DFT-HSE06 gives a fluorine–vacancy defect pair (F$_\text{O}$–V$_\text{O}$) in C-type Y$_{2}$O$_{3}$ (charge 0, spin 1/2, about C1 symmetry, nucleus: Y with 6 O at 2.24 to 2.36 Å, 3.76 Å from the atom with the most spin) (remark: hardly checked against measurements for such a metal; the orbital term is left out, and may be large; the isotropic part lacks core polarization) a ⁸⁹Y Fermi contact coupling a$_{iso}$ of -11.5 MHz and an Y-89 axial HFCC b (A∥ = a$_{iso}$ + 2b) of -2.03 MHz.
r2SCAN on HSE06 geometries gives an yttrium–zirconium defect pair (Y$_\text{Hf}$–Zr$_\text{Hf}$) in polar orthorhombic HfO$_{2}$ (Pca2$_{1}$) (charge 0, spin 1/2, about C1 symmetry, nucleus: Y with 7 O at 2.15 to 2.43 Å, part of the defect, 4.67 Å from the atom with the most spin) (remark: the electron may be partly the host's own; the isotropic part lacks core polarization) a ⁸⁹Y Fermi contact coupling a$_{iso}$ of -2.25 MHz and an Y-89 axial HFCC b (A∥ = a$_{iso}$ + 2b) of -1.75 MHz.